First-principles data

r²SCAN+rVV10 run on InGa4As4P [R3m] (remark: the crystal is unstable) finished: energy released on reaction with solid magnesium = 0.95 eV per Mg atom
DFT (r2SCAN) run on Zr3Te [I-4] finished: energy released on reaction with solid magnesium = 0.00 eV per Mg atom, first-step mass gain due to Mg uptake = 0.0 %
DFT (r2SCAN) run on Ni3P [I-4] finished: energy released on reaction with solid magnesium = 0.99 eV per Mg atom, first-step mass gain due to Mg uptake = 3.8 %
DFT (r2SCAN) run on AcVO3 [Pm-3m] finished: energy released on reaction with solid magnesium = 1.01 eV per Mg atom, first-step mass gain due to Mg uptake = 11.2 %
DFT (r2SCAN) run on MgWRh2 [Fm-3m] (remark: the crystal is unstable) finished: energy released on reaction with solid magnesium = 2.22 eV per Mg atom